Calculated properties

r2SCAN predicts that Cr migration by the vacancy mechanism in Ni2Al3 (space group P-3m1) (on Ni's site, paired with a vacancy of Ni) (remark: not checked against measurements) has an Eb(solute–vacancy), with Eb > 0 for attraction of 0.29 eV. PBEsol on r²SCAN geometries predicts that W migration by the vacancy mechanism in Ni3Si (space group Pm-3m) (on Ni's site, paired with a vacancy of Ni) (remark: not checked against measurements) has an Eb(solute–vacancy), with Eb > 0 for attraction of 0.22 eV. r2SCAN predicts that bismuth diffusion via vacancies in AlNTi2 (space group P6_3/mmc) (on the Al sublattice, in a pair with one Al vacancy) (remark: not checked against measurements) has an Eb(solute–vacancy), with Eb > 0 for attraction of 0.51 eV. r2SCAN predicts that titanium diffusion via vacancies in AlOs (space group Pm-3m) (on the Al sublattice, in a pair with one Al vacancy) (remark: not checked against measurements; in the lowest pair an atom of Os has filled the Al vacancy and left its own site empty) has an Eb(solute–vacancy), with Eb > 0 for attraction of -0.03 eV. r2SCAN gives lithium diffusion via vacancies in AlSc (space group Pm-3m) (on the Sc sublattice, in a pair with one Sc vacancy) (remark: not checked against measurements) an Eb(solute–vacancy), with Eb > 0 for attraction of 0.03 eV.